1. KAgTeS3 (#14): HSE06 computed energy gap 2.7 eV [observed: KAgTeS3 (β): band gap 2.4 eV]
2. CdGaAsS (#29): HSE06 computed energy gap 1.7 eV
3. Ce4Si3S12 (R3c): HSE06 computed energy gap 3.0 eV [observed: band gap 2.38 eV (trigonal)]
4. Ba6Sc2Al4O15 (P2/c): DD-RSH-CAM with spin-orbit coupling computed energy gap 6.9 eV
5. Cu16Al15SbSe16S16 (#5): r2SCANh computed energy gap 1.9 eV
6. Cu2InAlSe4 (#82): HSE06+D3 computed energy gap 1.7 eV
7. arsenopyrite-type RuSbTe: HSE06 computed energy gap 1.5 eV [observed: band gap 0.5 eV (thermal gap, from data above 500 K, resistivity vs temperature)]
8. Ge3F8 (#14): DD-RSH-CAM with spin-orbit coupling computed energy gap 8.0 eV
9. LiMg15 (P-6m2): r2SCAN computed energy gap 0.0 eV
10. Ca6PbO8 (#225): r2SCAN computed energy gap 2.5 eV
11. HgMoN2 (P63/mmc): HSE06 computed energy gap 0.0 eV
12. KGe3As3 (#62): r2SCAN computed energy gap 1.3 eV
13. LaSbO4 (P21/c): HSE06 computed energy gap 4.0 eV
14. Sr4Hf3TiO12 (#229): HSE06 computed energy gap 4.5 eV
15. Lu15GaO16Se8 (#8), start: r²SCAN: GW (G₀W₀@r2SCAN) computed energy gap 3.1 eV
16. NaErF4 (I41/amd): DD-r2SCANH (remark: 4f levels left out) computed energy gap 12.7 eV